Computed values

We ran r2SCAN meta-GGA on tetragonal Ga10 Mg1 Ti3 Zn2 (P4/mmm) and found that its average volume per atom is 15 Å³ per atom. We ran r2SCAN meta-GGA on orthorhombic Ga4 Y5 (Pnma) and found that its shear elastic modulus is 36 GPa and its tensile modulus is 91 GPa. When tetragonal Ge3 Ta2 (I4/mmm) is calculated with r2SCAN meta-GGA, the average volume per atom is 16 Å³ per atom. We ran r2SCAN meta-GGA on tetragonal As4 B5 O20 Sb1 (I-4) and found that its average volume per atom is 12 Å³ per atom. When tetragonal Cu1 Ga2 Li1 S4(001) surface (I-42m) is calculated with r2SCAN meta-GGA (remark: may be polar), the surface energy σ is 1.4 J m⁻². When tetragonal Al1 Fe10 (I4/mmm) is calculated with r2SCAN meta-GGA, the formation energy from the elements is 0.0 eV/atom. When cubic Ba2 O6 Pa1 Sc1 (Fm-3m) is calculated with r2SCAN meta-GGA, the theoretical minimum direct band gap is 3.85 eV. We ran r2SCAN meta-GGA on tetragonal Ag4 Zn3(105) surface (I4/mmm) and found that its E_vac − EF is 4.4 eV. When Mg2Pt3O8 (P4332) is calculated with HSE06 hybrid DFT, the theoretical minimum direct band gap is 2.75 eV. When tetragonal La1 Sb1 Sr3 Te3(210) surface (P4/mmm) is calculated with r²SCAN+rVV10, the surface energy σ is 0.6 J m⁻². We ran r²SCAN+rVV10 on triclinic ordered MgBe3Te1.5Se2.5 (P1) and found that its average volume per atom is 21 Å³ per atom. When monoclinic Ge1 Os5 Ta1 Ti3(12-2) surface (P2_1/m) is calculated with r2SCAN meta-GGA, the surface energy σ is 2.6 J m⁻². When orthorhombic N6 Sr3 Ti2 Zr1(001) surface (Pmmn) is calculated with r2SCAN meta-GGA (remark: on (001), C next to Sr, H to N and Sr), the CH4 dissociation barrier starting from the gas-phase molecule at the r2SCAN level is 0.47 eV, the CH4 dissociation barrier relative to the adsorbed molecule at the r2SCAN level is 0.60 eV and the ETS(CH4 dissociation, r²SCAN) is 0.47 eV. We ran HSE06 hybrid DFT on monoclinic Gd8 O13 Pb1 (C2/m) and found that its theoretical minimum direct band gap is 3.29 eV. When the (120) surface of CoPtP (Pmn21) (no spin) is calculated with r2SCAN meta-GGA, the surface energy σ is 1.6 J m⁻². When cubic Al1 Co1 Fe1 Ge1 (F-43m) is calculated with r2SCAN meta-GGA, the net magnetization is 0.0 μB/atom. We ran HSE06 hybrid DFT on hexagonal Li1 N2 Re1 (P6_3/mmc) and found that its theoretical VBM–CBM gap is 0.8 eV. When Co2PdPt2 (Cmmm) is calculated with r2SCAN meta-GGA, the bulk modulus B is 217 GPa. When Pb7BiTe8 (Fm-3m) is calculated with r2SCAN meta-GGA, the shear elastic modulus is 15 GPa and the tensile modulus is 41 GPa. We ran r2SCAN meta-GGA on monoclinic Bi1 Na3 O4(010) surface (P2/c) and found that its surface energy σ is 0.7 J m⁻². When Cs2SiP2 (Ibam) is calculated with HSE06 hybrid DFT, the formation energy from the elements is -0.5 eV/atom. We ran HSE06 hybrid DFT on orthorhombic Be1 Hf1 Mg1 O4 (Pnma) and found that its theoretical minimum direct band gap is 5.96 eV. We ran r2SCAN meta-GGA on HgSi6O12 (Cmc21) and found that its formation energy from the elements is -2.8 eV/atom. When BaTi5O11 (P21/c) is calculated with r2SCAN meta-GGA, the bulk modulus B is 140 GPa.